First-principles data

crystal	symmetry	theory	electronic permittivity by r2SCAN
Hg1 Na4 Sb2	No. 166	r²SCAN	6.30
Cl5 Ge2 Na1	No. 5	r²SCAN	3.49
AgIO3	P212121	r²SCAN	4.30
F6 Pb1 Rb2	No. 225	r²SCAN	2.15